Simulation summary

HSE06-D3(BJ)//r2SCAN+rVV10 predicts that the reaction Zr* + 2 AlCl3(g) → [2 Al in Zr's place, with 2 Cl adsorbed]* + ZrCl4(g) at a top Zr atom (originally bonded to 6 O) on bare monoclinic ZrO2(-111) (1.33 nm² cell) (remark: not checked against measurements) has a reaction energy of the conversion of -3.40 eV.

RPBE//rev-vdW-DF2 gives the reaction Mo(PhEt)2* + O* → Mo(PhEt)* + cyclo[C(CH2CH3)(O)CHCHCHCHCH]* on Mo(110) (PhEt: ethylbenzene) (remark: the path may rise further; only an estimate, as no saddle converged) an activation barrier with respect to the separately adsorbed reactants of 1.37 eV.

ωB97M-V/SMD//B3LYP-D4 with no outer waters gives [B(H$_{2}$PO$_{4}$)(OH)$_{2}$] in aqueous solution (trigonal planar, singlet, ligand bound by 1 phosphoryl O, protonated at phosphoryl O ×2; ligand, in any protonation state: phosphate) an IAO charge on B of 1.01 e, an intrinsic atomic orbital (IAO) charge of the H$_{2}$PO$_{4}$ ligand of -0.37 e, a ⟨q$_{IAO}$⟩ of the OH ligands of -0.32 e and a charge of the most positive hydrogen atom in the intrinsic atomic orbital basis of 0.450 e.

HSE06 on r2SCAN geometries gives an O atom (bonded to 1 In and 2 Ga; 2.51 Å from the defect) at interstitial H (charge +1; as a hydroxyl; nearest metals Ga at 2.3 Å, In at 2.5 Å, Ga at 2.5 Å, Zn at 2.6 Å and Ga at 2.7 Å) in a-InGaZnO$_{4}$ obtained at a quenching rate of 270 K ps⁻¹ (remark: such values missed their lab check; a learned potential made the glass) a ¹⁷O quadrupolar coupling constant C_Q of 5.74 MHz.

B2GP-PLYP-D3(BJ)//ωB97X-D3(BJ) gives the gas-phase dissociative electron attachment e⁻ + NbO(OMe) → NbO⁻ + OCH3 (remark: not checked against measurements; spin-contaminated) a 0 K thermochemical threshold energy of 3.24 eV.

optB88-vdW//r2SCAN+rVV10 gives H2O adsorbed on a full inhibitor layer of (dimethylamino)trimethylsilane (bound by SiMe3(NMe2) + H* → SiC3H9* + C2H7N; 0.7 per nm²) on amorphous SiO$_{2}$ with a methylated surface, used as a model of SiOCH, having 2.8 Si-CH$_{3}$ and 1.4 OH per square nanometer (1.45 nm² cell) (remark: r2SCAN+rVV10 missed its lab check on layers' densities and losses; one patch of a glass that a learned potential made; the slab may have a lower form) a molecular ΔE$_{ads}$ (negative for binding) of -0.35 eV.

r2SCAN+rVV10 gives PO(OMe)3 adsorbed on hydroxylated α-Al2O3(0001), with 15.3 bridging OH per nm² (coverage 0.73 per nm², intact) an E$_{def}$,surf of 0.12 eV, an E$_{def}$(adsorbate) of 0.09 eV, an E$_{int}$ between the deformed adsorbate and surface of -1.05 eV and a ΔE$_{c}$,nl on adsorption (nonlocal dispersion term) of -0.40 eV.

binary-encounter-Bethe (BEB) theory on Hartree-Fock orbitals with an ωB97M-V threshold predicts that gaseous Ga(MeCp) (name: (methylcyclopentadienyl)gallium) (remark: not checked against measurements) has a Maxwellian electron-impact ionization rate coefficient at T$_{e}$ = 2 eV of 1e-15 m³/s, a Maxwellian electron-impact ionization rate coefficient at T$_{e}$ = 3 eV of 5.9e-15 m³/s, a Maxwellian electron-impact ionization rate coefficient at T$_{e}$ = 5 eV of 3e-14 m³/s and a Maxwellian electron-impact ionization rate coefficient at T$_{e}$ = 10 eV of 1.3e-13 m³/s.

transition-state theory with Eckart tunneling on ωB97M-V//ωB97X-D3(BJ) gives the gas-phase reaction Ru(C2H5)Cp(CO)2 + cyclo[CH2SiH2CH2SiH2] → Ru(CH2SiH2CH2SiH2CH2CH3)Cp(CO)2 (second reactant: a molecular model of a carbosilane ring of two Si; surface modeled: a low-k organosilicate) (remark: not checked against measurements; part of the path wasn't followed, so the barrier may be higher) a log10 of the per-collision reaction probability at 100 °C in the high-pressure limit of -37.9, a log10 of the per-collision reaction probability at 200 °C in the high-pressure limit of -31.2, a log10 of the per-collision reaction probability at 300 °C in the high-pressure limit of -26.8 and a log10 of the per-collision reaction probability at 400 °C in the high-pressure limit of -23.7.

r²SCAN predicts that LaRu2Ge2 (I4/mmm) (r2SCAN structure) has an areal ballistic conductance for transport normal to the (001) plane of 0.586 ×10¹⁵ S/m², an areal ballistic conductance for transport normal to the (100) plane of 0.321 ×10¹⁵ S/m², an areal ballistic conductance for transport normal to the (110) plane of 0.343 ×10¹⁵ S/m², an areal ballistic conductance for transport normal to the (101) plane of 0.381 ×10¹⁵ S/m² and an areal ballistic conductance for transport normal to the (111) plane of 0.352 ×10¹⁵ S/m².

DD-RSH-CAM gives Ti substituting for Mo (Ti$_{Mo}$) in 2H-MoSe$_{2}$ (remark: less sure for a partly filled d or f shell; this method missed its lab check) an E(−2/−1) - E$_{VBM}$ of 0.74 eV and an E$_{CBM}$ - E(−2/−1) of 0.65 eV.

r²SCAN gives an O atom (of a hydroxyl; neighbours In at 2.08 Å (which has 5 O), In at 2.20 Å (6 O), In at 2.58 Å (7 O); H at 0.990 Å; 0.99 Å from the defect) at interstitial H (charge -1; as a hydroxyl; nearest metals In at 2.6 Å, In at 2.7 Å, In at 2.7 Å, In at 2.8 Å and In at 2.9 Å) in amorphous In-Ga-Zn oxide (In:Ga:Zn = 10:1:1) (remark: not checked against measurements; a learned potential made the glass; it may ionize in a larger cell; metals trap two of the electrons, and in HSE06 such forms are almost never as stable as charge +1; without the cell's charged background, about 0.2 eV higher per unit of positive charge; with the core hole its sign may differ) an initial-state contribution to the O 1s binding energy shift from the average over O atoms in the defect-free film of -0.03 eV and an initial-state ΔBE(O 1s) vs. the same atom without the defect of -0.03 eV.